When Au substituting for Ni in IrNi (space group R-3m) (1 in 16) is calculated with HSE06 hybrid DFT (remark: doubtful: it includes the strain energy of another functional's geometry), the substitution energy E_sub is 0.9 eV.